Q: What does derived from r²SCAN and from the RPA on formation and cohesion (on PBE's orbitals) give for Cs2PtH6 (Fm-3m)?
A: The RPA correction to the formation energy is 0.07 eV/atom.

Task: estimate the derived from r²SCAN and from the RPA on formation and cohesion (on PBE's orbitals) result for MgZrN2 (R-3m).
Answer: RPA correction to the formation energy 0.10 eV/atom

Q: What does derived from r²SCAN and from the RPA on formation and cohesion (on PBE's orbitals) give for Na3N (P6/mmm)?
A: The RPA correction to the formation energy is 0.00 eV/atom.

Q: What does derived from r²SCAN and from the RPA on formation and cohesion (on PBE's orbitals) give for nickel beryllide (No. 221)?
A: The RPA correction to the formation energy is 0.03 eV/atom.

Task: estimate the derived from r²SCAN and from the RPA on formation and cohesion (on PBE's orbitals) result for fluorite-type ScH2 (Fm-3m).
Answer: RPA correction to the formation energy 0.07 eV/atom

Task: estimate the derived from PBEsol and from the RPA on formation and cohesion (on PBE's orbitals) result for H3MgNi (No. 221).
Answer: RPA correction to the formation energy 0.15 eV/atom